Within r²SCAN+rVV10, C₁₃H₁₁CdNO₇ in P1̄ is found to have a χ (monolayer) of 2.93 eV, a geometric thickness of one layer (without vdW radii) of 5.20 Å, a repeat distance per layer in the bulk of 5.46 Å and a minimum interatomic separation between neighbouring layers of 1.82 Å.
Within r²SCAN with HSE06 band edges, La on the Ba site (La(Ba)) in Ba₃Bi₂O₁₆P₄ in C2/c (Wyckoff position 4e at (0, 0.05, 0.25)) is found to have a number of singly occupied orbitals in the +1 charge state of 0.00, a number of singly occupied orbitals in the 0 charge state of 1 and a number of singly occupied orbitals in the -1 charge state of 0.00.